Simulation summary

monoclinic ordered Ge1.5Si1.5N4 in C2 | PBEsol | lattice constant a 9.367 Å | lattice constant b 6.639 Å | lattice constant c 6.577 Å | density 4.711 g/cm³ | mean distance to the nearest neighbour 1.763 Å | β of the conventional cell 134.5 °
HgZnSSe in R3m, (11-20) surface, 8.1 Å film | PBEsol | mean distance to the nearest neighbour 2.365 Å | distance between the film's outermost nuclei 6.667 Å | shortest distance between two atoms 2.257 Å
trigonal Si2CGe (11-20) in P3m1, 3.5 Å film | optB86b-vdW (remark: doubtful: it includes the strain energy of another functional's geometry) | surface energy 0.90 J/m2
3C-GaP | PBEsol | lattice constant a 5.439 Å; vs measured: a = 5.45 Å (300 K)
rock-salt SnTe (0 0 1), 9.4 Å film | revPBE | ionization energy 3.97 eV
Co, slab cut parallel to the (111) plane, about 10 Å thick | PBEsol | net moment 1.67 μB/atom
Zr4Al3 in Cmmm, neutral Al-on-Zr antisite (8-fold site), 28-atom cell | rSCAN | density of states within about 0.4 eV of the Fermi level 0.549 states/eV per atom
orthorhombic NbTaV2O8 in Immm | PBEsol (remark: doubtful: it includes the strain energy of another functional's geometry) | energy of mixing from VNbO4 and VTaO4 in the Cmmm structure -0.410 meV/atom
CaPbS2 in R-3m | LDA (remark: doubtful: it includes the strain energy of another functional's geometry) | energy of formation -1.47 eV/atom
trigonal SnCdCa in P31m, neutral vacant Sn site (next to 6 Ca and 3 Cd), 27-atom cell | LAK | density of states within about 0.4 eV of the Fermi level 0.199 states/eV per atom
trigonal ordered Sn0.125Ge0.875 in P3m1, neutral O at an interstitial site, 32-atom cell, Ge-rich | PBE (remark: doubtful: it includes the strain energy of another functional's geometry) | defect formation energy -1.27 eV
ZrSnS4 in P2/m, sheet, 2 layers | PBEsol (remark: doubtful: the gap is so narrow that the bands may be crossed or inverted) | calculated smallest direct gap 0.740 eV
trigonal Sn3Ag5Pd4 in P3m1 | LDA (remark: doubtful: it includes the strain energy of another functional's geometry) | energy of formation -0.22 eV/atom
TlAlPAs in P3m1, (11-20) surface, 8.2 Å film | PBE | ionization energy 5.31 eV
monoclinic ordered TaAs0.25P0.75 in C2 | PBE | energy of formation -0.84 eV/atom
PtPdSe2S2 in P21/c, neutral Se-on-Pd antisite, 24-atom cell, from the pure elements | PET-OMat-S (machine-learned potential) (remark: doubtful: it includes the strain energy of another functional's geometry) | defect formation energy 1.84 eV